DFT results

Formula & System & Theory & Remark & Band centre of the lowest spin-majority W d band within the conduction band, measured from the valence band maximum [eV] & low-energy edge of the first majority-spin tungsten d level in the conduction band, referenced to the valence band top [eV] & top of the lowest majority-spin W d level in the conduction band above the valence band edge [eV] & Occupation of the lowest conduction-band W d level in the majority spin channel [%] & W weight of the lowest majority-spin W d level in the conduction band [%] \\
\hline
MgZnO$_{2}$(Pmc21):W_Zn 12.5%, 2.6×10²¹ cm⁻³ & ordered alloy, periodic neutral dopants, undoped r2SCAN lattice, site symmetry m, no SOC & HSE06 on r2SCAN geometries & not checked against measurements; the host is distorted throughout the cell; another form is close in energy, and other methods may prefer it; the valence band edge is ill-defined & 5.65 & 5.50 & 5.84 & 0.0 & 61 \\